Computed values

Na2CN2 [C2/m] by DFT-LDA -> electron effective mass m* 0.75 m₀
gold(III) chloride [No. 14], +1% biaxial strain in the (001) plane, other dimensions held by DFT-LDA -> electron effective mass m* 2.54 m₀
Au1 In1 Mg2 S4 [No. 121], +1% biaxial strain in the (001) plane by r2SCAN meta-GGA -> electron effective mass m* 0.20 m₀
hexagonal zinc telluride [No. 186] by r2SCAN meta-GGA -> electron effective mass m* 0.11 m₀; vs experiment: ZnTe (cubic, F-43m): electron mass = 0.122 m_e
GaSc2N3 [Imm2] by r2SCAN meta-GGA -> electron effective mass m* 0.72 m₀
Br1 Cl5 Cs2 Ge1 [No. 107] by mBEEF -> electron effective mass m* 0.72 m₀
C8H8N2O2 [C2/c], at 3 GPa by r2SCAN+D3(BJ) -> electron effective mass m* 1.51 m₀
Al6 As1 P5 [No. 8], -1% uniaxial strain along [001] by LAK -> electron effective mass m* 0.35 m₀
Al2 Ba1 O6 Sn1 [No. 148], on the lattice of BaAl2PbO6 by DFT (PBEsol) -> electron effective mass m* 0.40 m₀
Br6 Li2 Sn1 [No. 162] by vdW-DF -> electron effective mass m* 0.56 m₀
NaBrF [I4/mmm], on the lattice of NaClF by WC -> electron effective mass m* 0.64 m₀
C10H12N2Se4 [No. 2] by r2SCAN+D3(BJ) -> electron effective mass m* 1.82 m₀
Li2 Mg1 S4 Si1 [No. 40] by r2SCAN meta-GGA (remark: doubtful: the gap is so narrow that the bands may be inverted) -> electron effective mass m* 0.37 m₀
C28H22O2S4 [No. 14], at 1 GPa by DFT-LDA -> electron effective mass m* 2.25 m₀
C7H6Cl4N2O2 [No. 9] by HSE06+D3 -> electron effective mass m* 3.72 m₀
B2 C8 Hg1 N8 [No. 164], at 1.5 GPa by r2SCAN+D3(BJ) -> electron effective mass m* 1.14 m₀
Ge1 O3 Sn1 [No. 63] by r2SCAN meta-GGA -> electron effective mass m* 0.40 m₀
MgCdHg2Se4 [P-1], +2.4% biaxial strain in the (010) plane by DFT (PBEsol) -> electron effective mass m* 0.37 m₀
Cd1 Hg1 Mg1 S3 [No. 156] by DFT-LDA -> electron effective mass m* 0.10 m₀
sulfur trioxide [No. 14], +6.75% shear strain between [001] and [010] by DFT-LDA -> electron effective mass m* 0.78 m₀
TeO2 [Ima2] by r2SCAN+D3(BJ) (remark: doubtful) -> electron effective mass m* 0.52 m₀
2H-WSe2 [P63/mmc], +3.38% shear strain between [1-100] and [11-20] by r2SCAN meta-GGA (remark: doubtful) -> electron effective mass m* 0.52 m₀
Al1 As1 Cs1 H1 [No. 156], +0.8% biaxial strain in the (0001) plane by DFT-LDA -> electron effective mass m* 0.18 m₀
C6H14S5 [C2], at 3 GPa by DFT-LDA -> electron effective mass m* 0.97 m₀
Al3PAs2 [I-4m2] by r2SCAN meta-GGA (remark: doubtful) -> electron effective mass m* 0.32 m₀
C1 N1 Na1 O1 [No. 8], on the lattice of AgNCO by HSE06 hybrid DFT -> electron effective mass m* 0.65 m₀
In1 O3 Sb1 [No. 8] by OFR2 -> electron effective mass m* 0.45 m₀
As6 Pb6 Ra1 Sr2 [No. 162] by r2SCAN meta-GGA -> electron effective mass m* 0.32 m₀
Al2 As5 B2 Ga1 [No. 160] by DFT (PBEsol) -> electron effective mass m* 0.11 m₀
As2 Ca3 La3 P1 S3 [No. 8], on the lattice of Ca3Y3As2PS3 by r2SCAN+D3(BJ) (remark: doubtful) -> electron effective mass m* 0.29 m₀
tin dioxide [No. 40] by r2SCAN meta-GGA -> electron effective mass m* 0.49 m₀; vs experiment: SnO2 (P42/mnm): electron mass = 0.3 m_e (density-of-states)
barium thiosilicate [No. 40] by r2SCAN meta-GGA -> electron effective mass m* 0.89 m₀